Computed values

ilmenite CdSnO<sub>3</sub> (R-3), +2.4% strain applied along the [0001] axis by PET-OMAD-S+D3(BJ) (machine-learned potential) → average volume per atom 13 Å^3/atom
WMoN<sub>2</sub> (P-3m1) by DFT-PBEsol (remark: doubtful: it includes the strain energy of another functional's geometry) → energy relative to the Cm ordering 9.485 meV per atom
NbS<sub>2</sub>, 2D sheet by DFT-PBEsol → average nearest-neighbor distance ⟨d<sub>NN</sub>⟩ 2.460 Å, distance between the outermost atomic planes 3.114 Å, unit-cell parameter a 3.299 Å, mean distance between the niobium site and the 6 closest atoms 2.460 Å
Ge<sub>2</sub>Bi<sub>2</sub>Te<sub>5</sub> (Cm) by rSCAN → calculated direct gap E<sub>g</sub>,dir 0.434 eV